Computed values

trigonal ordered Hg0.5Zn0.5Se (P3m1, trigonal), ordered P3m1 structure with 12% unlike-atom pairs
functional: PET-OMAD-S+D3(BJ) (machine-learned potential)
total energy with respect to the P3m1 configuration with 25% unlike-atom pairs: -0.883 meV per atom

trigonal Ga2NP (P3m1, trigonal), ordered P3m1 structure with 12% unlike-atom pairs
functional: DFT (PBEsol)
remark: doubtful: it includes the strain energy of another functional's geometry
total energy with respect to the P3m1 configuration with 25% unlike-atom pairs: -10.72 meV per atom

trigonal ordered Ga0.5Al0.5N (P3m1, trigonal), ordered P3m1 structure with 38% unlike-atom pairs
functional: vdW-DF-cx
remark: doubtful: it includes the strain energy of another functional's geometry
total energy with respect to the P3m1 configuration with 25% unlike-atom pairs: 0.787 meV per atom

trigonal ordered Hg0.5Zn0.5S (P3m1, trigonal), ordered P3m1 structure with 38% unlike-atom pairs
functional: PET-OMat-S (machine-learned potential)
total energy with respect to the P3m1 configuration with 25% unlike-atom pairs: -0.162 meV per atom

trigonal ordered GaSb0.5As0.5 (P3m1, trigonal), ordered P3m1 structure with 38% unlike-atom pairs
functional: DFT (PBEsol)
total energy with respect to the P3m1 configuration with 25% unlike-atom pairs: 1.306 meV per atom